We ran r²SCAN on an ordered alloy with zirconium at a site fraction x = 1/16 on the molybdenum sublattice of Mo [No. 229] (neutral Mo15Zr cell of symmetry Pm-3m, in tension along [100], other stresses relaxed) and found that its σ_true at 12.5% tensile strain is 28.7 GPa, its σ_true at 15% tensile strain is 28.3 GPa and its σ_true at 17.5% tensile strain is 27.1 GPa.
When the gas-phase ion-pair formation e⁻ + SbCl2(NEtMe) → SbCl2⁻ + NEtMe⁺ (rearranged) + e⁻ is calculated with ωB97M-V//ωB97X-D3(BJ) (remark: not checked against measurements; a ground state's spin is unsure), the 0 K thermochemical limit for the reaction is 5.66 eV.